| Crystal | Symmetry | System | Theory | Remark | Result |
|---|---|---|---|---|---|
| molybdenum silicide Mo₃Si | #223 | Ir dissolved, rich limits set by the pure elements or spontaneous vacancies, ignoring other compounds | PBEsol on r2SCAN geometries | not checked against measurements | equilibrium activation energy of diffusion as an interstitial, from its most stable site (Mo-rich) 7.51 eV; equilibrium activation energy of diffusion as an interstitial, from its most stable site (Si-rich) 6.87 eV |
| acid hydrolysis of the Si–Si bond in the silicon cluster model SiH₂(OH)-SiH₃ by H₃O⁺ in aqueous solution | - | 3 further explicit waters, etchant at 1 mol/L, direct path with no adduct | DLPNO-CCSD(T)/CBS//B3LYP-D4 plus ωB97M-V/SMD solvation | this method missed its lab check; probably too high, as the hydronium must stay beside the bond | Gibbs energy of the reactant complex relative to the separated reactants (25 °C) 32.5 kJ/mol; Gibbs energy of the transition state relative to the separated reactants (Si-O forms, Si-Si breaks and 3 H transfers, 25 °C) 163.3 kJ/mol; Gibbs energy of the product complex relative to the separated reactants (25 °C) -60.1 kJ/mol |
| α-quartz SiO₂ | - | complex formed by S replacing O and P replacing Si, charge 0, spin 1/2, about C1 symmetry | r2SCAN on HSE06 geometries | this charge is never the stable one | net spin on all the O atoms 0.24 electrons; net spin on all the P atoms 0.41 electrons; net spin on all the S atoms 0.34 electrons; net spin on all the Si atoms 0.02 electrons |
| Br-Si(111) surface with each top Si atom singly terminated | - | etch step (*Si)3SiBr + MeOH(g) → (*Si)3Si(OCH3) + HBr(g) (MeOH replacing Br), 1.15 nm² cell | transition-state theory on HSE06-D3(BJ)//r2SCAN+rVV10 with a CCSD(T) cluster correction | r2SCAN+rVV10 missed its lab check on barriers | log10 of the rate of crossing the barrier in s⁻¹ (from the gas at 1 Torr, per free site, 25 °C) -41.4; log10 of the rate of crossing the barrier in s⁻¹ (from the gas at 1 Torr, per free site, 250 °C) -23.7; log10 of the rate of crossing the barrier in s⁻¹ (from the gas at 1 Torr, per free site, 600 °C) -14.2; log10 of the rate constant of crossing the barrier in s⁻¹ (from the adsorbed state, 25 °C) -34.9; log10 of the rate constant of crossing the barrier in s⁻¹ (from the adsorbed state, 250 °C) -16.1 |
| the reaction Ni(iPr-dad)2* → Ni(CH3CH(CH2)NCHCHNCH(CH3)CH3)(iPr-dad)* + H* on Al-terminated NiAl(100) | - | iPr-dad: 1,4-diisopropyl-1,4-diazabutadiene | r2SCAN+rVV10//rev-vdW-DF2 | the same calculation in rev-vdW-DF2 missed its lab check | activation barrier from the adsorbed reactant 1.23 eV; energy of the transition state relative to the gas-phase reactant -2.31 eV |
| clean (110)-oriented GaAs surface | - | reaction Zn(C2H5)2(g) → ZnC2H5* + C2H5* (dissociative adsorption; ZnC2H5 goes to the As atom and C2H5 to the Ga atom) at two bonded surface atoms (bare Ga and bare As), 1.35 nm² cell | r2SCAN+rVV10 | - | zero-point correction to the adsorption energy before reaction 0.00 eV; zero-point correction to the reaction energy (from the separated reactants to the product) 0.02 eV |
| surface dissociation step SiClI₂* + * → SiClI* + I* on Co/Si-terminated CoSi₂(110) | - | - | r2SCAN+rVV10//rev-vdW-DF2 | not checked against measurements | reaction energy (each species adsorbed separately) -0.39 eV |
| unpassivated (110) face of rutile-structured SnO₂ | - | ordered monolayer of the phosphonic acid C12H27O3P (R-PO(OH)2 → RPO3H* + H*, R = dodecyl, H* on a surface anion), 4.66 molecules per nm², 2 per cell | r2SCAN+rVV10 on rev-vdW-DF2 geometries | not checked against measurements; sensitive to the slab's thickness; not every molecule is bonded to the surface | reaction energy per molecule (from the uncoated surface and the gas, negative if favourable) -3.80 eV |